First-principles data

Crystal	Space group	System	Theory	Remark	Result
orthorhombic Ga₃GeSe₂	Immm, no. 71	-	PET-OMAD-S (machine-learned potential)	-	formation energy -0.22 eV per atom
rhombohedral MnSnO₃	R3̄, no. 148	in the unit cell of MgSnO₃	PBEsol+SOC	-	net magnetic moment μ 1.00 μB per atom
MoCl3	R-3c	-	HSE06	not the ground state	min. optical phonon freq. at Γ (imag. as negative) 106.9 cm⁻¹
cubic Li₇P	Fm3̄m, no. 225	-	PBEsol	-	bulk modulus B0 22 GPa